At the r2SCAN+rVV10 level, a-IZO (In:Zn = 67:33) (remark: a learned potential made the glass) shows a harmonic lattice specific heat C_V at 500 K of 0.446 kJ/(kg K) and a harmonic lattice specific heat C_V at 600 K of 0.457 kJ/(kg K).

According to r2SCAN with HSE06's shift, a-Se-As-Ge (31 at.% As and 30 at.% Ge, balance Se) (remark: a learned potential made the glass; this method failed a lab check: Tauc gap, between like materials) has a calculated Tauc gap of 1.060 eV.

At the r²SCAN level, a-S-Se-Ge (37 at.% Se and 6 at.% Ge, balance S) (remark: a learned potential made the glass) shows an ε_s of 5.879.

According to r2SCAN+rVV10, a-SiON (41 at.% Si, 13 at.% O and 46 at.% N) (remark: a learned potential made the glass) has a harmonic lattice specific heat C_V at 100 K of 0.169 kJ/(kg K), a harmonic lattice specific heat C_V at 150 K of 0.320 kJ/(kg K), a harmonic lattice specific heat C_V at 200 K of 0.460 kJ/(kg K), a harmonic lattice specific heat C_V at 250 K of 0.585 kJ/(kg K), a harmonic lattice specific heat C_V at 300 K of 0.690 kJ/(kg K) and a harmonic lattice specific heat C_V at 400 K of 0.850 kJ/(kg K).

At the r2SCAN+rVV10 level, amorphous Hf90Y10 oxide (remark: a learned potential made the glass) shows an optical relative permittivity ε_opt of 4.47 and an ε(0) of 21.0.

According to r2SCAN+rVV10, a-Ge-Se-Sb (37 at.% Se and 18 at.% Sb, balance Ge) (remark: a learned potential made the glass; this method failed its lab check; its conductivities tend to be low) has a vibrational thermal conductivity at 100 K in the Allen–Feldman model of 0.174 W/m-K, a vibrational thermal conductivity at 150 K in the Allen–Feldman model of 0.186 W/m-K, a vibrational thermal conductivity at 200 K in the Allen–Feldman model of 0.190 W/m-K, a vibrational thermal conductivity at 250 K in the Allen–Feldman model of 0.193 W/m-K, a vibrational thermal conductivity at 400 K in the Allen–Feldman model of 0.195 W/m-K and a vibrational thermal conductivity at 500 K in the Allen–Feldman model of 0.196 W/m-K.

At the r2SCAN+rVV10 level, a-LaZrON (22.9 at.% La, 15.3 at.% Zr, 55.6 at.% O and 6.2 at.% N) (remark: a learned potential made the glass; this method failed its lab check; its conductivities tend to be low) shows an Allen–Feldman (AF) thermal conductivity at T = 300 K of 0.776 W/m-K and a D_th at 300 K of 0.352 mm²/s.

According to HSE06, an As-on-Al substitution (AsAl) in a-Zr₂Al₂O₇ (average over sites) (remark: this method failed its lab check; a learned potential made the glass) has a (2+/0) charge transition level above the VBM of 2.42 eV and a (2+/0) charge transition level below the CBM of 2.86 eV.

According to HSE06, interstitial Al in amorphous La2O3 (remark: this method missed its lab check; a learned potential made the glass) has a σ of the vertical level E − E_V over sites, q = +1 → +2 of 0.35 eV.

At the r2SCAN+rVV10 level, amorphous silicon potassium oxide (Si₀.₈₈K₀.₁₂O₁.₈₂) (remark: a learned potential made the glass; the cells have voids) shows a volumetric mass density of 2.22 g/cc.

At the r2SCAN with HSE06's shift level, amorphous Ge30Te36Se34 (remark: a learned potential made the glass) shows a n (λ = 1550 nm) of 3.359.

At the r2SCAN with HSE06's shift level, a-Se-Si-Te (11 at.% Si and 8 at.% Te, balance Se) (remark: a learned potential made the glass; this method failed a lab check: Tauc gap, between like materials) shows a calculated Tauc gap of 1.377 eV.

According to r²SCAN, the C interstitial (Cᵢ) in a-Hf₂Si₂N₂O₅ (average over sites) (remark: the same calculation in HSE06 failed its lab check in oxides; a learned potential made the glass) has a (3+/2+) charge transition level above the VBM of -0.20 eV, a (2+/+) charge transition level above the VBM of 1.79 eV, a (+/0) charge transition level above the VBM of 1.50 eV, an acceptor ionization energy (0/−) of 2.04 eV, a (−/2−) charge transition level above the VBM of 2.02 eV and a (2−/3−) charge transition level above the VBM of 3.62 eV.

At the r2SCAN+rVV10 level, amorphous silicon lanthanum zirconium oxide (La/(Si+La+Zr) = 0.25, Zr/(Si+La+Zr) = 0.23) (remark: a learned potential made the glass) shows a harmonic lattice specific heat C_V at 100 K of 0.202 kJ/(kg K), a harmonic lattice specific heat C_V at 150 K of 0.301 kJ/(kg K), a harmonic lattice specific heat C_V at 200 K of 0.379 kJ/(kg K), a harmonic lattice specific heat C_V at 250 K of 0.441 kJ/(kg K), a harmonic lattice specific heat C_V at 300 K of 0.489 kJ/(kg K) and a harmonic lattice specific heat C_V at 400 K of 0.558 kJ/(kg K).

According to r²SCAN, the C interstitial (Cᵢ) in a-La₂Si₂O₇ (averaged over sites, E_F = E_VBM, μ_C = E(graphite) per atom) (remark: the same calculation in HSE06 failed its lab check; a learned potential made the glass) has a formation energy in charge state -2 of 10.19 eV, a formation energy in charge state -3 of 13.99 eV and a formation energy in charge state -4 of 17.23 eV.

According to r²SCAN, amorphous Cu₄NbNiTiZr alloy (remark: a learned potential made the glass; this method failed its lab check) has a thermal conductivity κ at 600 K of 9.72 W/m-K.

At the r2SCAN+rVV10 level, a-Se-Sb-As (34 at.% Sb and 13 at.% As, balance Se) (remark: a learned potential made the glass; this method failed its lab check; its conductivities tend to be low) shows an Allen–Feldman (AF) thermal conductivity at T = 300 K of 0.166 W/m-K and a D_th at 300 K of 0.125 mm²/s.

According to r2SCAN+rVV10, amorphous In43Sn39Zn18 oxide (remark: a learned potential made the glass) has a mass per unit volume of 6.610 g/cc, a modulus of elasticity in tension of 114.412 GPa, an average cation coordination of 5.478, an average bond length of 2.096 Å and a formation energy E_f of -1.747 eV atom⁻¹.

According to r2SCAN+rVV10, a-B:H (41 at.% H, ρ = 1.820 g/cm³) (remark: a learned potential made the glass; the glass is under strong stress) has a Cahill-Watson-Pohl minimum thermal conductivity at T = 300 K of 2.0 W/m-K, a Cahill-Pohl lower limit to the thermal conductivity at high T of 3.7 W/m-K, a longitudinal sound speed c_L of 10.5 km s⁻¹ and a transverse sound velocity of 5.97 km s⁻¹.

At the r2SCAN+rVV10 level, a-ITO (Sn:In = 52:48) (remark: a learned potential made the glass) shows a volumetric mass density of 6.70 g/cc.

According to r2SCAN with HSE06's shift, amorphous Hf42Y26Zr19Sc13 oxide (remark: a learned potential made the glass) has a calculated Tauc gap of 5.316 eV and a n (λ = 633 nm) of 2.103.

According to r2SCAN+rVV10, amorphous aluminum germanium silicon oxide (Ge/(Al+Ge+Si) = 0.4, Si/(Al+Ge+Si) = 0.05) (remark: a learned potential made the glass; this method failed its lab check; its conductivities tend to be low) has a vibrational thermal conductivity at 100 K in the Allen–Feldman model of 0.449 W/m-K, a vibrational thermal conductivity at 150 K in the Allen–Feldman model of 0.653 W/m-K, a vibrational thermal conductivity at 200 K in the Allen–Feldman model of 0.801 W/m-K, a vibrational thermal conductivity at 250 K in the Allen–Feldman model of 0.909 W/m-K, a vibrational thermal conductivity at 400 K in the Allen–Feldman model of 1.09 W/m-K and a vibrational thermal conductivity at 500 K in the Allen–Feldman model of 1.15 W/m-K.

At the r2SCAN+rVV10 level, amorphous Sb48Se52 (remark: a learned potential made the glass; this method failed its lab check; its conductivities tend to be low) shows a vibrational thermal conductivity at 600 K in the Allen–Feldman model of 0.172 W/m-K.

According to r²SCAN, amorphous Mo-B-Ta-Co alloy (17 at.% B, 17 at.% Ta and 11 at.% Co, balance Mo) (remark: a learned potential made the glass) has a harmonic lattice specific heat C_V at 100 K of 0.145 kJ/(kg K), a harmonic lattice specific heat C_V at 150 K of 0.190 kJ/(kg K), a harmonic lattice specific heat C_V at 200 K of 0.214 kJ/(kg K), a harmonic lattice specific heat C_V at 250 K of 0.230 kJ/(kg K), a harmonic lattice specific heat C_V at 300 K of 0.240 kJ/(kg K) and a harmonic lattice specific heat C_V at 400 K of 0.251 kJ/(kg K).